amorphous SiO2 with 4.1 OH per nm², reaction O-H* + Hf(MeCp)2Me2 → O-Hf(MeCp)2Me* + CH4 (Hf(MeCp)2Me2 = dimethylbis(methylcyclopentadienyl)hafnium) at a full inhibitor layer of (dimethylamino)trimethylsilane (bound by SiMe3(NMe2) + H* → SiC3H9* + C2H7N; 2.8 per nm²), less one molecule per cell,, 1.45 nm² cell by r2SCAN+rVV10 (remark: one patch of a glass that a learned potential made; the slab has a lower form) → length of the reacting H–C bond in the transition-state structure 1.42 Å, length of the reacting Hf–O bond in the transition-state structure 2.65 Å, length of the reacting O–H bond in the transition-state structure 1.18 Å, length of the reacting Hf–C bond in the transition-state structure 2.51 Å